Mn3Co4Ge6 in Cmm2 by RPBE (remark: on (001)) → double-layer capacitance (RPBE) 15.2 μF/cm², potential of zero charge (RPBE) -0.16 V
cesium rhodium palladium telluride (Cs6RhPd23Te12) in Cm, no. 8 by RPBE (remark: on (001)) → double-layer capacitance (RPBE) 11.6 μF/cm², potential of zero charge (RPBE) -2.27 V
Ga-Sn-Bi compound Ga2SnBi2 in I4/mmm, no. 139 by RPBE (remark: on (001)) → double-layer capacitance (RPBE) 18.3 μF/cm², potential of zero charge (RPBE) -0.83 V
Pd-Pt-Ag-Au compound PdPt2Ag12Au21 in Pmmm, no. 47 by RPBE (remark: on (001)) → double-layer capacitance (RPBE) 13.9 μF/cm², potential of zero charge (RPBE) 0.00 V